Simulation summary

Task: estimate the r²SCAN with HSE06 band edges result for LaGa2 on α-Ga2O3(0001) (remark: this method failed its lab check).
Answer: electron barrier 0.59 eV and hole barrier 4.03 eV

Q: What does r²SCAN+rVV10 with HSE06 band edges give for a Mo(111) contact on MgAl₂C₂(0001) (remark: this method failed a lab check: a barrier's change between two metals on one substrate)?
A: The electron barrier is 1.29 eV and the hole barrier is 1.23 eV.